the reaction [CH3][N]1[SiH]2[N]([CH3])[C]12[CH3]* → cyclo[C(CH3)N(CH3)SiHN(CH3)]* on Co(0001) was studied in optB88-vdW//rev-vdW-DF2 (remark: the same calculation in rev-vdW-DF2 missed its lab check; it probably has a faster way to split; an earlier saddle may be higher; further bonds break past the saddle), where its intrinsic activation energy of the surface step, from the adsorbed reactant equals 0.58 eV and its E$_{TS}$ − E(gas-phase reactant) equals -2.76 eV.

A Zn atom (with a share of the trapped electrons; neighbours O at 1.94, 2.01 and 2.22 Å; nearest metal Zn at 2.32 Å; 2.02 Å from the defect) at an O vacancy holding one H (charge -1; as H on metal; the missing O was bonded to 5 Zn; nearest metals Zn at 2.0 Å, Zn at 2.0 Å, Zn at 2.2 Å, Zn at 2.4 Å and Zn at 2.5 Å) in amorphous Ga-Zn mixed oxide with a molar Ga-to-Zn ratio of 1:5 was studied in DFT (r2SCAN) (remark: a learned potential made the glass; it may ionize in a larger cell; metals trap two of the electrons, and in HSE06 such forms are almost never as stable as charge +1), where its defect-induced increase in the s-electron population of the atom's sphere equals 0.10.

Te-substituted GaAlAs$_{2}$ (P-4m2, 6.25% of the As sublattice, dopant concentration 1.4×10²¹ cm⁻³) (ordered alloy, neutral dopants in a periodic supercell, undoped r2SCAN lattice parameters, without SOC) was studied in DFT (r2SCAN) (remark: the same calculation in HSE06 missed its lab check), where its BM shift (undoped host, RBA, same electron density n) equals 0.504 eV, its optical effective mass m*$_{opt}$ from rigidly filling the undoped host's conduction band with as many electrons equals 0.366 m_e and its unscreened ħω_p (undoped host, rigid bands, same electron concentration) equals 2.27 eV.

Within HSE06-D3(BJ)//r2SCAN+rVV10 with a ωB97M-V cluster correction, the etch step (*O)SiF3 + ClF3(g) → *OClF2 + SiF4(g) (ClF3 breaking the last Si-O back bond; once the site has reacted with 2 HF) on low-cristobalite SiO$_{2}$(101) carrying 4.9 single silanol (≡Si–OH) sites per nm² (in-plane cell area of 1.63 nm²) (remark: r2SCAN+rVV10 missed its lab check on barriers; a higher saddle may lie on the way; a lower path may exist; the saddle covers only a later part of the step; the saddle covers only part of the step) is found to have a reverse barrier height measured from the adsorbed product state of 0.74 eV.

A C atom (bonded to H and 2 C) of intact adsorbed Ir(acac)3 on Ir(111) (clean surface) (adsorbed at an areal density of 0.63/nm²) was studied in RPBE ΔSCF on r2SCAN+rVV10 geometries (remark: its lab check passed, but had no case like this; a charge-transfer final state, so the main line may lie higher), where its BE(C 1s) relative to the Fermi edge with single-line experimental calibration equals 284.28 eV.

Within r2SCAN+rVV10, the band of the symmetric Ru-C stretch of CH bonded to two C and Ru (mixed with the bend of OH bonded to Hf and Ru; one mode per cell) at the reacting site after the step O-H* + Ru(EtCp)(dmpd) → O-Ru(EtCp)* + Hdmpd (dmpd = 2,4-dimethylpentadienyl) on hydroxylated monoclinic HfO2(-111), with 2.3 terminal OH and 2.3 bridging OH per nm² (1.3 nm² cell) (remark: not checked against measurements; the product may have lower forms) is found to have an integrated IR absorption intensity per cell, polarised along the surface normal of 4.5 km/mol.

An In atom (neighbours O at 2.11, 2.12, 2.14 and 2.19 Å; H at 1.82 Å; nearest metal Zn at 2.95 Å; 1.82 Å from the defect) at interstitial H (charge -1; as H on metal; nearest metals In at 1.8 Å, Zn at 2.0 Å, Ga at 2.7 Å, In at 2.8 Å and Zn at 2.9 Å) in amorphous InGaZnO_x (In/Ga/Zn molar ratio 3/1/2) was studied in r2SCAN ΔSCF (remark: not checked against measurements; a learned potential made the glass; usually not the lowest form at this charge; includes a lasting rearrangement of the glass; without the cell's charged background, about 0.2 eV higher per unit of positive charge), where its ΔE$_{B}$(In 3d) with respect to the pristine-film In average equals -0.13 eV.

Within optB88-vdW//rev-vdW-DF2, CH$_{2}$CH$_{2}$I adsorbed on the (111) surface of rhodium precovered with 1.3 hfac per nm² (1.57 nm² cell, hfac: hexafluoroacetylacetonate) (remark: the same calculation in rev-vdW-DF2 missed its lab check on clean surfaces; an adsorbed state may be short-lived) is found to have a formation energy E$_{f}$ with respect to gaseous CH$_{4}$, HI and H$_{2}$ of 0.25 eV.